DFT results

At the r²SCAN+rVV10 level, the band of the Hf-N stretch of N bonded to two C and Hf (mixed with the rock of CH3 bonded to C; rock of CH3 bonded to N; 2 modes per cell) at the reacting site after the step N-H* + Hf(NEtMe)4 → N-Hf(NEtMe)3* + HNEtMe on α-cristobalite SiO2(101) with a surface NH2 density of 4.9 nm⁻² (cell area 1.6 nm²) (remark: such values missed their lab check in r2SCAN+rVV10; one of several forms of this termination; the product may have lower forms) shows a mean harmonic wavenumber weighted by IR intensity of 567 cm^-1 and a vibrational wavenumber in the harmonic approximation with hydrogen exchanged for deuterium of 489 cm^-1.
At the r²SCAN+rVV10 level, a loss peak (mostly the Si-H stretch of SiH bonded to three Si) in the infrared difference spectrum (after less before, reacting groups only, field normal to the surface, 20 cm-1 line width) of the step SiH3* → SiH* + H2(g) (at two bonded surface atoms (Ge-SiH3 and Ge-H)) on otherwise H-covered Si(110) (1.3 nm² cell) (remark: the product may have lower forms) shows a harmonic frequency of 2157 cm^-1.
At the r²SCAN+rVV10 level, the band of the antisymmetric N-H stretch of NH2 bonded to Mo (one mode per cell) at the reacting site after the step N-MoCl4* + NH3 → N-MoCl3(NH2)* + HCl (earlier: MoCl5 binds at N-H and loses Cl as HCl; one surface proton had also moved) on β-Si3N4(0001) with 6.0 NH2/nm² and 6.0 NH/nm² (cell area 1.5 nm²) (remark: such values missed their lab check in r2SCAN+rVV10; the product may have lower forms) shows a harmonic frequency of 3581 cm^-1, an anharmonic wavenumber estimated from a Morse potential of 3420 cm^-1 and a vibrational wavenumber in the harmonic approximation with hydrogen exchanged for deuterium of 2643 cm^-1.
At the HSE06 at r²SCAN's lattice level, the C_{i}-P_{C} complex in 4H-silicon carbide (4H polytype, charge -1, C1 symmetry, local vibrational mode: the highest of 2, an asymmetric C-C-Si stretch) shows a harmonic vibrational frequency of 1369 cm^-1.
At the r2SCAN level, C on Al's site next to interstitial H in α-Al2O3 (space group R-3c) (charge 0, C3 symmetry, local vibrational mode: the highest of 4, mainly a stretch of C-H) shows a harmonic vibrational frequency of 3669 cm^-1, an ω_harm (defect H → D) of 2691 cm^-1 and an ω_harm (¹²C → ¹³C at the defect's C) of 3659 cm^-1.
At the r2SCAN level, the Ti_{Hf}-Si_{Hf} complex in monoclinic hafnia (space group P21/c) (charge 0, C1 symmetry, local vibrational mode: the 2nd highest of 2, mainly a stretch of O-Si) (remark: its lab check passed, but had no case like this; may lie within the host's longitudinal optical band) shows a harmonic vibrational frequency of 859 cm^-1, a harmonic wavenumber for ²⁸Si → ³⁰Si isotopic substitution at the Si atom of the defect of 852 cm^-1 and a harmonic vibrational frequency with ¹⁸O substituted for ¹⁶O at an O site 1.66 Å from the defect Si atom of 836 cm^-1.